Calculated properties

GGA-PBEsol run on Y8Ge3PS4 in R-3m, No. 166, neutral phosphorus self-interstitial (P(i)), 32-atom simulation cell finished: density of electronic states g(E) within roughly 0.4 eV on either side of the Fermi level = 0.266 states/eV per atom
HSE run on YSc2Ti3Pt3 in Amm2, No. 38 (remark: doubtful: it includes the strain energy of another functional's geometry) finished: ΔHf = -0.96 eV atom⁻¹
GGA-PBEsol run on TiRuRhZn, (110) film, about 9 Å thick finished: work function = 4.71 eV
r²SCAN run on zinc-blende BePo in F-43m finished: Voigt–Reuss–Hill shear modulus = 34.50 GPa, modulus of elasticity (Hill average) = 84.35 GPa, elastic modulus C11 = 84.11 GPa, elastic modulus C12 = 33.87 GPa, elastic modulus C44 = 42.68 GPa, VRH Poisson's ratio = 0.222